Computed values

crystal, space group, case, method, result
rhombohedral LiPd, R-3m, -, DFT (PBE), theoretical band-gap energy 0.00 eV
tetragonal Hf2Ni, I4/mcm, -, DFT (PBEsol), E_f -0.36 eV atom⁻¹
tetragonal TiRu2Al, P4/mmm, -, SevenNet-l3i5 (machine-learned potential), atomic volume 14.2 Å³/atom
CsICl2, R-3m, -, PBE0@PBE, "theoretical direct gap Eg,dir 4.392 eV"
CrVSe2Te2, P-6m2, -, rev-vdW-DF2, total magnetic moment per atom 0.17 μB per atom
trigonal Mg3Cd5, P3m1, under uniaxial strain of -3% in the [1-100] direction, MACE-MPA-0 (machine-learned potential), atomic volume 22.4 Å³/atom
rhombohedral CaBi2SnO6, R-3, -, DFT (PBE), bulk modulus B 70 GPa
monoclinic Pt7NiGe4Si4, Pm, (001)-plane biaxial strain: +0.5%, DFT (PBE), mean density of states in a window of roughly ±0.4 eV centred on EF 0.289 states/eV per atom; strain energy Es 0.478 meV/atom; average in-plane stress (tensile positive) 1.061 GPa